We ran r2SCAN on the (110) surface of Th3Ni3Sb4 (I-43d) and found that its adsorption energy of whole CH4 in r2SCAN is -0.30 eV.